La3CuTiS7 in P6_3, #173
functional: sX-LDA
calculated E_g: 2.45 eV

Al3B3N5As in Cm, #8
functional: PET-MAD-S 1.6 (machine-learned potential)
remark: doubtful: it includes the strain energy of another functional's geometry
E_form: -0.67 eV atom⁻¹

Sn2ZrS4Te2 in P-3m1, #164, under uniaxial strain of -0.75% in the [11-20] direction
functional: r²SCAN+rVV10
cell length a: 3.795 Å
length of lattice vector c: 18.82 Å
calculated density: 5.062 g/cm3
mean nearest-neighbour distance: 2.665 Å
shortest S–neighbor distance in the first coordination shell: 2.592 Å
maximum distance from S to its first-shell neighbors: 2.623 Å

C2H4N2Se2 in P2_1/c, #14, keeping the C2H4N2S2 lattice
functional: DD-RSH-CAM+SOC
calculated E_g: 3.38 eV

Co6ZrSi4 in P-6m2, #187
functional: BEEF-vdW
density of states within about 0.4 eV of the Fermi energy: 0.651 states/eV per atom

Al4As3Sb in I2_12_12_1, #24
functional: HSE06 hybrid DFT
photon energy at which the absorption coefficient reaches 10 μm⁻¹: 3.142 eV
power reflection coefficient at 589 nm: 27.40 %
n at 589 nm: 3.197
extinction coefficient at 589 nm: 0.012
n at 193 nm: 1.568
extinction coefficient at 193 nm: 2.815

Co5Ni3 in Cmmm, #65
functional: r2SCAN meta-GGA
density of states within about 0.2 eV of the Fermi energy: 0.852 states/eV per atom
spin polarization around the Fermi energy: -70.06 %
largest atomic spin magnetic moment: 1.930 μB

Ca6MoWO12 in R-3, #148, under uniaxial strain of +3% in the [11-20] direction
functional: r2SCAN meta-GGA
volume per atom: 14.1 Å³/atom

Fe5CoRh2 in P4_2/mmc, #131
functional: MACE-MPA-0 (machine-learned potential)
Hill shear modulus: 85.75 GPa
E_VRH: 225.4 GPa
Γ-point frequency of the computational cell's topmost phonon branch: 274.4 cm^-1
energy relative to the I4/mmm ordering: -11.24 meV per atom
Poisson's ratio (Voigt–Reuss–Hill average): 0.314
isotropic aggregate V_P: 5.978 km s⁻¹

Pd8Ga6SnGe in R3, #146, +0.5% biaxial strain parallel to (0001)
functional: DFT (PBEsol)
volume per atom: 15.1 Å³/atom

HfTi3O8 in R-3m
functional: GW (G0W0 from r²SCAN)
calculated minimum direct band gap: 2.766 eV

gallium monoxide in Imm2, #44
functional: HSE06 hybrid DFT
cell length a: 3.089 Å
b-axis lattice constant: 8.209 Å
length of lattice vector c: 4.898 Å
calculated density: 4.585 g/cm3
mean nearest-neighbour distance: 1.894 Å

MgRh5P in P4/mmm, on the lattice of MgPt5P
functional: LAK
calculated E_g: 0.00 eV

CdBAsO5 in P3_121, #152
functional: DFT (PBEsol)
remark: doubtful
directionally averaged hole effective mass (harmonic mean): 1.514 m0

MnFe3PtNi3 in Cm, #8, shear strain of +3.6% between the [010] and [001] directions
functional: HSE06 hybrid DFT
remark: not the ground state
calculated E_g: 0.00 eV

Ru3Ir2PdNi6 in Pmm2, #25
functional: DFT (PBEsol)
density of states within about 0.4 eV of the Fermi energy: 1.565 states/eV per atom

HfNb3O8 in R-3m, #166
functional: MACE-MPA-0 (machine-learned potential)
C44: 122.2 GPa
Poisson's ratio (Voigt–Reuss–Hill average): 0.377
isotropic aggregate V_P: 7.108 km s⁻¹
shear sound speed (polycrystalline): 3.160 km s⁻¹
Debye characteristic temperature from elastic data: 480.8 K

PdNiAu6 in I4/mmm, #139
functional: r2SCAN meta-GGA
density of states within about 0.2 eV of the Fermi energy: 0.443 states/eV per atom

Li2AgF3 in P-3m1, #164
functional: PET-MAD-S 1.6+D3(BJ) (machine-learned potential)
volume per atom: 9.8 Å³/atom

HfMo3N4 in C2/m, #12, under uniaxial strain of -2% in the [001] direction
functional: PET-OMAD-S (machine-learned potential)
E_strain: 5.168 meV per atom
axial stress under uniaxial loading (tensile positive): -8.163 GPa

MgCd5ZnTe7 in R3m, #160, under uniaxial strain of -2% in the [11-20] direction
functional: PET-OMAD-S (machine-learned potential)
volume per atom: 33.0 Å³/atom

SmInTe2 in R-3m, #166
functional: PET-OMat-S (machine-learned potential)
lowest ω_opt(Γ) (< 0 if imaginary): 48.94 cm^-1

V7Mo in P4/mmm, #123
functional: r2SCAN meta-GGA
calculated density: 6.925 g/cm3
mean nearest-neighbour distance: 2.599 Å
cell length a: 4.251 Å
length of lattice vector c: 6.004 Å
mean distance between the V site and its first-shell neighbors: 2.722 Å

Ba2MnB2O6 in C2/m, #12, AFM, alternating (010) planes
functional: LDA+U
remark: doubtful: it includes the strain energy of another functional's geometry
energy difference ΔE with respect to the ferromagnetically initialised state: -4.44 meV per Mn atom